Simulation summary

According to SCAN, a sheet of As2S3 (+2% uniaxial strain in its plane, at right angles to a shortest lattice vector) has a valence band maximum below the vacuum level of 6.02 eV.

According to GGA-PBE, a sheet of Bi2Sb4Te9 (+1% biaxial strain in its plane) has a valence band maximum below the vacuum level of 5.17 eV.

At the r²SCAN level, a sheet of CuBr shows a valence band maximum below the vacuum level of 5.43 eV.

At the PBEsol+D3(BJ) level, a sheet of BiInSTe2 (remark: doubtful) shows a valence band maximum below the vacuum level of 5.38 eV.

At the GGA-PBEsol level, an ultrathin sheet of chromium(III) chloride (CrCl3) shows a valence band maximum below the vacuum level of 6.47 eV.

At the GGA-PBEsol level, an ultrathin sheet of tungsten diselenide (WSe2) (+1% equibiaxial in-plane strain) shows a valence band maximum below the vacuum level of 5.19 eV.

According to PBE0@PBE, an ultrathin sheet of Ge2CO2 has a valence band maximum below the vacuum level of 8.82 eV.

According to PBE+D3(BJ), an ultrathin sheet of BiSbS3 has a valence band maximum below the vacuum level of 6.07 eV.

According to LDA, an ultrathin sheet of GeSb2S4 (remark: doubtful) has a valence band maximum below the vacuum level of 6.22 eV.

At the r2SCAN+D4 level, an ultrathin sheet of ordered In0.5Ga0.5S0.5Se0.5 (-1.5% equibiaxial in-plane strain) (remark: doubtful) shows a valence band maximum below the vacuum level of 5.81 eV.

At the rSCAN level, an ultrathin sheet of PbSnAs2 (remark: doubtful) shows a valence band maximum below the vacuum level of 4.55 eV.

According to HSE, a sheet of GaTe has a valence band maximum below the vacuum level of 5.74 eV.

At the r2SCAN+rVV10 level, an ultrathin sheet of tungsten sulfoselenide (WSeS) (remark: doubtful) shows a valence band maximum below the vacuum level of 5.31 eV.

At the HSE06@PBE level, a sheet of GeBiSbTe4 (+0.5% biaxial strain in its plane) (remark: doubtful) shows a valence band maximum below the vacuum level of 5.34 eV.

At the HSE06@PBE level, a sheet of SnSe shows a valence band maximum below the vacuum level of 4.32 eV.

According to LDA, an ultrathin sheet of ordered GaTe0.5Se0.25S0.25 (remark: doubtful) has a valence band maximum below the vacuum level of 5.68 eV.

At the GGA-PBE level, a sheet of Mo2S3Se (remark: doubtful) shows a valence band maximum below the vacuum level of 6.00 eV.

According to GGA-PBE, an ultrathin sheet of ordered PbS0.5Se0.5 (remark: doubtful) has a valence band maximum below the vacuum level of 4.42 eV.

According to HSE, an ultrathin sheet of titanium disulfide (TiS2) has a valence band maximum below the vacuum level of 6.26 eV.

According to GGA-PBEsol, an ultrathin sheet of MoSSe (+2% equibiaxial in-plane strain) (remark: doubtful) has a valence band maximum below the vacuum level of 5.45 eV.

According to HSE, an ultrathin sheet of InBCO (remark: doubtful) has a valence band maximum below the vacuum level of 8.19 eV.

At the RPBE level, a sheet of MoSe2 shows a valence band maximum below the vacuum level of 5.23 eV.

According to LAK, an ultrathin sheet of HgBiSeS2 has a valence band maximum below the vacuum level of 5.18 eV.

According to GGA-PBE, an ultrathin sheet of zirconium disulfide (ZrS2) (+1.5% equibiaxial in-plane strain) has a valence band maximum below the vacuum level of 6.83 eV.

At the HSE06@PBE level, an ultrathin sheet of molybdenum ditelluride (MoTe2) (+1.2% equibiaxial in-plane strain) shows a valence band maximum below the vacuum level of 5.01 eV.

At the GGA-PBEsol level, an ultrathin sheet of PbPS3 shows a valence band maximum below the vacuum level of 6.26 eV.

At the GGA-PBEsol level, a sheet of GaS (on the lattice of GaSe) shows a valence band maximum below the vacuum level of 6.08 eV.

At the GGA-PBE level, an ultrathin sheet of indium monosulfide (InS) shows a valence band maximum below the vacuum level of 6.35 eV.

According to HSE, an ultrathin sheet of bismuth selenide (Bi2Se3) has a valence band maximum below the vacuum level of 6.36 eV.

At the LDA level, an ultrathin sheet of ordered Mo0.5W0.5S2 (+6% equibiaxial in-plane strain) shows a valence band maximum below the vacuum level of 5.76 eV.

According to PW91, an ultrathin sheet of bismuth triiodide (BiI3) has a valence band maximum below the vacuum level of 6.43 eV.

According to LDA, an ultrathin sheet of BiSbSeTe2 has a valence band maximum below the vacuum level of 5.34 eV.